{"formula": "B27 TiSi", "xc": "r2SCAN+D3(BJ)-ATM", "mean density of states in a window of roughly ±0.2 eV centred on EF [states/eV per atom]": 0.270}
{"formula": "K2NiF4-type Ca2SiO4", "case": "-1% equibiaxial strain in (100)", "xc": "r²SCAN", "calculated energy gap [eV]": 4.96}
{"formula": "monoclinic Pt3NiTi", "sg": "Cm", "xc": "r²SCAN", "average distance from Ni to its 12 nearest neighbors [Å]": 2.716, "average distance from Pt to its 12 nearest neighbors [Å]": 2.733}
{"formula": "triclinic MoTa4Ti", "sg": "P-1", "xc": "GGA-PBEsol", "mean density of states in a window of roughly ±0.4 eV centred on EF [states/eV per atom]": 1.257}
{"formula": "CsAuCdSe2", "sg": "Cmme", "case": "-0.75% biaxial strain in the (001) plane", "xc": "GGA-PBEsol", "E(ε) − E(0) [meV per atom]": 0.261, "mean in-plane stress (negative in compression) [GPa]": -0.188}
{"formula": "trigonal MoTaSe2Te2", "sg": "P3m1", "case": "+0.8% equibiaxial strain in (0001)", "xc": "r2SCAN+rVV10", "remark": "without LO-TO splitting", "highest optical phonon frequency at Γ [cm^-1]": 311}
{"formula": "Ag2ZnCd", "sg": "I-4m2", "xc": "r²SCAN", "calculated density [g/cm^3]": 9.474, "mean NN distance [Å]": 2.823, "lattice constant a [Å]": 3.992, "length of lattice vector c [Å]": 8.655, "⟨dNN⟩ (Cd site, 12-fold coordination) [Å]": 2.904}
{"formula": "cubic V4NbZr", "sg": "F-43m", "case": "+1% axial strain in the [111] direction", "xc": "PET-OMAD-S (machine-learned potential)", "remark": "without LO-TO splitting", "highest optical phonon frequency at Γ [cm^-1]": 319}
{"formula": "Zr5MoSi4", "sg": "P4/m", "xc": "HSE", "mean density of states in a window of roughly ±0.2 eV centred on EF [states/eV per atom]": 0.363}
{"formula": "tetragonal MnSrCs2I4Br2", "sg": "I4/mmm", "xc": "MACE-MPA-0 (machine-learned potential)", "highest zone-center phonon frequency of the computed cell [cm^-1]": 189.2}
{"formula": "rhombohedral In3B2P2As3", "sg": "R3m", "xc": "HSE", "volume [A^3/atom]": 21.2}
{"formula": "orthorhombic In2GaZnAu4La2", "sg": "C222", "xc": "AM05", "mean density of states in a window of roughly ±0.2 eV centred on EF [states/eV per atom]": 0.537}
{"formula": "tetragonal Li2NaBrI2", "sg": "I4/mmm", "case": "at a pressure of 4 GPa", "xc": "MS1", "volume [A^3/atom]": 23.6}
{"formula": "Ge3Sn6C", "sg": "R3m", "xc": "PET-OMAD-S (machine-learned potential)", "lowest ω_opt(Γ) (< 0 if imaginary) [cm^-1]": 25.23}
{"formula": "tetragonal HgAg2GeTe4", "sg": "I-42m", "xc": "GGA-PBEsol", "formation enthalpy [eV per atom]": -0.06}
{"formula": "hexagonal SnPt", "case": "-0.75% equibiaxial strain in (0001)", "experiment": "unstrained SnPt (B8_1, P63/mmc): band gap = 0 eV (a metal, no gap)", "xc": "HISS", "calculated energy gap [eV]": 0.00}